TlAgMnSnCl6 in R3, at the lattice parameters of TlAgMnSnBr6 by DFT-HSE06 => reflectance at 589 nm 10.12 %, refractive index at 589 nm 1.933, extinction coefficient at 589 nm 0.000, refractive index at 193 nm 2.168, extinction coefficient at 193 nm 0.863
WNi3 in P63/mmc, +2.4% equibiaxial strain in (11-20) by DFT-r2SCAN => reflectance at 589 nm 65.85 %, refractive index at 589 nm 4.864, extinction coefficient at 589 nm 4.752, refractive index at 193 nm 1.121, extinction coefficient at 193 nm 2.229
Na2Hg2GeSn in P-6m2 by DFT-r2SCAN => reflectance at 589 nm 54.05 %, refractive index at 589 nm 3.776, extinction coefficient at 589 nm 3.171, refractive index at 193 nm 0.698, extinction coefficient at 193 nm 1.654
MnTe2 in Cmce by TPSS => reflectance at 589 nm 51.29 %, refractive index at 589 nm 2.826, extinction coefficient at 589 nm 2.927, refractive index at 193 nm 1.653, extinction coefficient at 193 nm 1.468
In2AlN2As in P3m1 by DFT-PBEsol (remark: doubtful) => reflectance at 589 nm 45.97 %, refractive index at 589 nm 2.617, refractive index at 193 nm 1.376
Nb3CrC2N2 in P3m1, at the lattice parameters of Nb3MoC2N2 by MS-B86bl => reflectance at 589 nm 44.95 %, refractive index at 589 nm 3.684, extinction coefficient at 589 nm 2.197, refractive index at 193 nm 1.895, extinction coefficient at 193 nm 2.327
Ru2BiO6 in P-31m, (0001) biaxial strain, ε∥ = +3%, ε⊥ = 0 by DFT-r2SCAN => reflectance at 589 nm 19.77 %, refractive index at 589 nm 2.470, extinction coefficient at 589 nm 0.522, refractive index at 193 nm 1.846, extinction coefficient at 193 nm 1.531
AgAu in Pmma by DFT-r2SCAN => reflectance at 589 nm 86.58 %, extinction coefficient at 589 nm 3.578, extinction coefficient at 193 nm 1.225
Yb3PbC in Pm-3m by r2SCAN+rVV10 => reflectance at 589 nm 37.56 %, refractive index at 589 nm 1.434, extinction coefficient at 589 nm 1.806, refractive index at 193 nm 0.962, extinction coefficient at 193 nm 1.437
BaInSn4 in Immm by DFT-r2SCAN => reflectance at 589 nm 67.41 %, refractive index at 589 nm 2.546, extinction coefficient at 589 nm 4.321, refractive index at 193 nm 0.613, extinction coefficient at 193 nm 2.018
Ge5CdSe4Te2 in Pmm2 by DFT-r2SCAN => reflectance at 589 nm 55.59 %, refractive index at 589 nm 3.912, extinction coefficient at 589 nm 3.333, refractive index at 193 nm 0.951, extinction coefficient at 193 nm 2.110
4H-Ge in P63/mmc, +4.5% shear, axes [11-20] and [1-100] by DFT-r2SCAN (remark: doubtful: the k-mesh, or the interpolation on it, may be too coarse) => reflectance at 589 nm 45.72 %, refractive index at 589 nm 4.841 [observed: unstrained Ge (Fd-3m): refractive index = 4.1 (at 2000 nm)]
Au2Ag2Ga in P4/mbm, -3% uniaxial strain along [110], other dimensions held by DFT-PBEsol => reflectance at 589 nm 77.37 %, refractive index at 589 nm 1.103, extinction coefficient at 589 nm 3.882, refractive index at 193 nm 1.254, extinction coefficient at 193 nm 1.442
Mn3TeO6 in R-3 by TASK => reflectance at 589 nm 10.00 %, refractive index at 589 nm 1.925, extinction coefficient at 589 nm 0.018, refractive index at 193 nm 2.053, extinction coefficient at 193 nm 0.310
YAlO2S in P4mm, (001) biaxial strain, ε∥ = -3.6%, ε⊥ = 0 by HSE06+BSE => reflectance at 589 nm 14.96 %, refractive index at 589 nm 2.261
Ba2Lu2O5 in C2/m by HSE06+BSE => reflectance at 589 nm 11.16 %, refractive index at 589 nm 2.003